Calculated properties

We ran DFT-r2SCAN on Be$_3$Zn$_3$Si$_5$GeAs$_{12}$ (P1, #1) and found that its directionally averaged hole effective mass (harmonic mean) is 0.231 m₀ and its BeZnSi$_2$As$_4$–BeZnGe$_2$As$_4$ mixing energy (C2 endmembers as reference) is -0.139 meV/atom.
When Lu$_8$O$_8$H$_3$F$_5$ (R3m, #160) is calculated with r2SCAN+rVV10, the directionally averaged hole effective mass (harmonic mean) is 1.699 m₀ and the LuOF–LuOH mixing energy (R$\bar{3}$m endmembers as reference) is 11.27 meV/atom.
When a 2D form of YSiTe$_3$ (P$\bar{3}$1m, #162) (1 layer thick) is calculated with v2-sregTM, the directionally averaged hole effective mass (harmonic mean) is 0.267 m₀.
We ran DFT-PBEsol on Mg$_2$HgZnSeS$_3$ (Cm, #8) and found that its directionally averaged hole effective mass (harmonic mean) is 0.393 m₀, its G$_{VRH}$ is 19.60 GPa, its aggregate Young's modulus Y (VRH) is 53.04 GPa, its largest normal-mode wavenumber at the simulation cell's Brillouin-zone center is 345.4 cm⁻¹, its Mg$_2$HgZnSe$_4$–Mg$_2$HgZnS$_4$ mixing energy (I$\bar{4}$2m endmembers as reference) is 3.498 meV/atom and its ν$_H$ is 0.353.
When CaSbO$_4$ (P$\bar{1}$, #2) is calculated with DFT (LDA) (remark: doubtful), the directionally averaged hole effective mass (harmonic mean) is 8.463 m₀.
When Sr$_4$CrFeO$_6$ (C2/m, #12) is calculated with DFT-r2SCAN (remark: not the ground state; doubtful: the run may have ended in a false, metastable or unconverged electronic or spin state), the directionally averaged hole effective mass (harmonic mean) is 2.052 m₀ and the largest atomic spin magnetic moment is 3.420 μB.
When a 2D form of Mg$_2$VI$_6$ (C2/m, #12) (1 layer thick) is calculated with rVV10 (remark: doubtful), the directionally averaged hole effective mass (harmonic mean) is 3.990 m₀.
We ran DFT-r2SCAN on In$_2$Ga$_3$P$_4$As (Imm2, #44) and found that its directionally averaged hole effective mass (harmonic mean) is 0.197 m₀.
When Cu$_4$Si$_2$Te$_5$Se (P1, #1) is calculated with DFT-r2SCAN, the directionally averaged hole effective mass (harmonic mean) is 0.256 m₀ and the Cu$_2$SiSe$_3$–Cu$_2$SiTe$_3$ mixing energy (Cc endmembers as reference) is 20.50 meV/atom.
We ran r2SCAN+D3(BJ) on a 2D form of ZrSn$_2$S$_6$ (P$\bar{3}$1m, #162) (3-layer-thick film) and found that its directionally averaged hole effective mass (harmonic mean) is 2.391 m₀.
When ordered Sn$_{1.5}$Ge$_{1.5}$N$_4$ (Imm2, #44) is calculated with DFT-r2SCAN, the directionally averaged hole effective mass (harmonic mean) is 0.776 m₀, the G$_{VRH}$ is 124.9 GPa, the aggregate Young's modulus Y (VRH) is 311.8 GPa, the ν$_H$ is 0.248, the H$_V$ (empirical estimate) is 18.86 GPa and the polycrystalline longitudinal sound velocity is 7.284 km/s.
When CsYMnBr$_6$ (P312, #149) is calculated with DFT-PBEsol (remark: doubtful), the directionally averaged hole effective mass (harmonic mean) is 3.970 m₀.
When AlSiO$_3$ (P$\bar{3}$1m, #162) is calculated with TASK, the directionally averaged hole effective mass (harmonic mean) is 0.889 m₀.
When Cs$_3$K$_3$H$_4$F$_2$ (C2, #5) is calculated with DFT-r2SCAN (remark: doubtful), the directionally averaged hole effective mass (harmonic mean) is 1.393 m₀.
When Na$_4$NiPtSe$_4$ (Cm, #8) is calculated with TASK, the directionally averaged hole effective mass (harmonic mean) is 2.388 m₀.
We ran DFT-PBEsol on BaIn$_2$Te$_4$ (P4/nbm, #125) and found that its directionally averaged hole effective mass (harmonic mean) is 0.271 m₀, its G$_{VRH}$ is 12.96 GPa, its aggregate Young's modulus Y (VRH) is 32.68 GPa, its elastic stiffness coefficient c$_{11}$ is 36.55 GPa and its elastic stiffness coefficient c$_{12}$ is 14.01 GPa.
When a 2D form of Hf$_3$ZrS$_2$Se$_6$ (Pm, #6) (1 layer thick) is calculated with r2SCAN+D3(BJ), the directionally averaged hole effective mass (harmonic mean) is 0.209 m₀.
When Ca$_2$MgPAs (Cmc2$_1$, #36) is calculated with DFT-r2SCAN, the directionally averaged hole effective mass (harmonic mean) is 1.135 m₀, the G$_{VRH}$ is 33.87 GPa, the aggregate Young's modulus Y (VRH) is 83.22 GPa, the ν$_H$ is 0.229, the polycrystalline longitudinal sound velocity is 5.816 km/s and the polycrystalline transverse sound velocity is 3.450 km/s.
We ran rVV10 on SrThBr$_6$ (Pmma, #51) and found that its directionally averaged hole effective mass (harmonic mean) is 1.281 m₀.
When Ba2MgF6 (P-3m1) is calculated with DFT-r2SCAN, the directionally averaged hole effective mass (harmonic mean) is 1.756 m₀.
We ran DFT-HSE06 on monoclinic Ga₂SeSTe (Cc) (remark: doubtful) and found that its directionally averaged hole effective mass (harmonic mean) is 0.552 m₀.
We ran mBJ on ordered ZnAs$_{1.25}$P$_{0.75}$ (P1, #1) (remark: doubtful) and found that its directionally averaged hole effective mass (harmonic mean) is 0.694 m₀.
When Mg3CdHgSeTe4 (P1) is calculated with TASK, the directionally averaged hole effective mass (harmonic mean) is 0.566 m₀.
We ran DFT-r2SCAN on CdGeTeO$_6$ (P312, #149) and found that its directionally averaged hole effective mass (harmonic mean) is 1.188 m₀.